Ba₂AuN in R3̄m, rhombohedral was studied in r²SCAN, where its mean atomic volume equals 28.2 Å^3/atom.